At the DFT (PBEsol) level, Mg3ZnCd2S3Se3 [P31m] shows a mean electronic relative permittivity of 5.575 and a long-wavelength refractive index (mean over directions) of 2.361.